Simulation summary

Crystal & Space group & experiment & Functional & Remark & Formation energy [eV atom⁻¹] \\
\hline
Al5InN6 & C2/m & - & r²SCAN & - & -1.11 \\
TeSe$_{3}$O$_{12}$ & P$\bar{1}$ & - & PBE+D3(BJ) & doubtful: it includes the strain energy of another functional's geometry & -0.25 \\
InBP$_{2}$ & P3m1 & - & PBE & - & 0.15 \\
rock-salt lutetium bismuthide & - & - & revPBE+D3(BJ) & doubtful: it includes the strain energy of another functional's geometry & -0.78 \\
TaW$_{2}$ & Fmmm & - & SevenNet-l3i5 (machine-learned potential) & - & -0.10 \\
TiNbB$_{2}$ & Pmn2$_{1}$ & - & PET-MAD-S 1.6 (machine-learned potential) & - & -0.92 \\
La$_{3}$Pb$_{7}$ & Cmmm & - & r²SCAN & - & -0.64 \\
TaPb$_{2}$SiGe$_{4}$ & P$\bar{4}$2m & - & r²SCAN & - & 0.45 \\
YScNb$_{2}$O$_{8}$ & P2 & - & r2SCAN+rVV10 & doubtful: it includes the strain energy of another functional's geometry & -3.38 \\
4H-silicon carbide & - & formation enthalpy -66.6 kJ/mol (4H) & PET-MAD-S 1.6 (machine-learned potential) & - & -0.34 \\
ScAl$_{3}$O$_{6}$ & Cm & - & PBEsol & - & -3.11 \\
Mg$_{4}$Cu$_{3}$AuSn$_{4}$ & P$\bar{4}$3m & - & PBE & - & -0.25 \\
ordered Hf$_{0.5}$Zr$_{0.5}$Se$_{2}$ & I$\bar{4}$m2 & - & LAK & doubtful: it includes the strain energy of another functional's geometry & -1.30 \\
ordered In$_{0.8}$Al$_{0.2}$P & I$\bar{4}$ & - & PBE+D3(BJ) & doubtful: it includes the strain energy of another functional's geometry & -0.28 \\
ZnCd$_{3}$Se$_{2}$STe & Pm & - & PBE & - & -0.58 \\
Cu$_{3}$Ni & Pm$\bar{3}$m & - & WC & doubtful: it includes the strain energy of another functional's geometry & 0.02 \\